Task: estimate the r2SCAN+rVV10 result for the (110) chalcopyrite MgSiP2 surface (space group I-42d).
Answer: surface energy 1.02 J/m2

Q: What does r2SCAN meta-GGA give for the (100) AgMg2InSe4 surface (space group Cm) (remark: may be polar)?
A: The surface energy is 0.46 J/m2.

Q: What does r2SCAN meta-GGA give for the (302) Y2Zr3Si4 surface (space group P4_12_12)?
A: The surface energy is 1.78 J/m2.

Q: What does r2SCAN+rVV10 give for the (100) surface of Ba3In2O6 (space group I4/mmm)?
A: The surface energy is 0.98 J/m2.

Q: What does r2SCAN meta-GGA give for the (010) La2Sn2O7 surface (space group P-1)?
A: The surface energy is 0.82 J/m2.

Q: What does r2SCAN meta-GGA give for the (113) surface of Mg3MnTe4 (space group P-4m2)?
A: The surface energy is 0.45 J/m2.

Q: What does r2SCAN+rVV10 give for the (100) Y5MgTe4 surface (space group I4/m) (remark: perhaps lowered by a distortion)?
A: The surface energy is 0.81 J/m2.

Q: What does r2SCAN+rVV10 give for the (10-1) HgIn4Te3 surface (space group C2/m)?
A: The surface energy is 0.35 J/m2.

Task: estimate the r2SCAN meta-GGA result for the (131) YTa2N4 surface (space group Cmcm).
Answer: surface energy 1.66 J/m2

Task: estimate the r2SCAN meta-GGA result for the (503) Bi12RuO20 surface (space group I23) (remark: perhaps lowered by a distortion).
Answer: surface energy 0.56 J/m2

Task: estimate the r2SCAN meta-GGA result for the (011) surface of HfPS (space group Immm).
Answer: surface energy 0.77 J/m2

Task: estimate the r2SCAN meta-GGA result for the (010) surface of AgMgGaTe3 (space group Cm).
Answer: surface energy 0.28 J/m2

Q: What does r2SCAN meta-GGA give for the (10-10) surface of Mg2Zr3O8 (space group P63mc)?
A: The surface energy is 1.09 J/m2.

Q: What does r2SCAN meta-GGA give for the (100) surface of BaTb2Te4 (space group Pnma)?
A: The surface energy is 0.41 J/m2.

Task: estimate the r2SCAN meta-GGA result for the (211) Fe8Co surface (space group I4/mmm).
Answer: surface energy 2.71 J/m2

Task: estimate the r2SCAN meta-GGA result for the (011) Hf3BeN surface (space group Cmcm).
Answer: surface energy 2.21 J/m2

Task: estimate the r2SCAN+rVV10 result for the (101) In2SeS2 surface (space group I4_1md) (remark: may be polar).
Answer: surface energy 0.63 J/m2

Task: estimate the r2SCAN+rVV10 result for the (24-1) fergusonite LaNbO4 surface (space group C2/c).
Answer: surface energy 1.22 J/m2

Q: What does r2SCAN meta-GGA give for the (10-10) MAX-phase Cr2AlC surface?
A: The surface energy is 1.99 J/m2.

Task: estimate the r2SCAN meta-GGA result for the (001) surface of Zr3AlC (space group Cmcm).
Answer: surface energy 1.95 J/m2

Task: estimate the r2SCAN meta-GGA result for the (110) CoPt8 surface (space group I4/mmm).
Answer: surface energy 1.99 J/m2

Task: estimate the r2SCAN meta-GGA result for the (11-1) LuTaO4 surface (space group P2/c).
Answer: surface energy 1.03 J/m2

Task: estimate the r2SCAN meta-GGA result for the (11-20) Li3ScIn4 surface (space group R-3m).
Answer: surface energy 0.77 J/m2

Task: estimate the r2SCAN meta-GGA result for the (10-11) NaSc2S3 surface (space group P-3m1).
Answer: surface energy 0.71 J/m2